Formula; Functional; Remark; E_max(proposed path) − ΣE(separately adsorbed reactants) [eV]
Ta(CH3)3(NH2)Cl2* + H* → Ta(CH3)2(NH2)Cl2* + CH4* on the N-terminated ε-TaN(10-11) surface; rev-vdW-DF2; "this method missed its lab check; a bond is so stretched that an adsorbate may be little more than its pieces; a pose with a barely broken bond is lower; the barrier may be far too high, as the path may not begin at the reactant's lowest pose; the path may not begin at the reactant's pose; no saddle, as the path falls straight to the products"; 1.29